Crystal	System	Method	Remark	Upper limit of log10 k∞ (k∞ in s⁻¹) at 200 °C	Upper limit of log10 k∞ (k∞ in s⁻¹) at 300 °C	Upper limit of log10 k∞ (k∞ in s⁻¹) at 400 °C
the gas-phase reaction GaBr3(py) → GaBr3 + pyridine	py: pyridine	a collision-limit estimate on PBE0-D3(BJ)	not checked against measurements	3.5	6.1	7.9
gas-phase reaction TiCl3(OMe) → TiCl2(OMe) + Cl	-	a collision-limit estimate on ωB97M(2)//PBE0-D3(BJ)	not checked against measurements	-25.6	-18.1	-12.8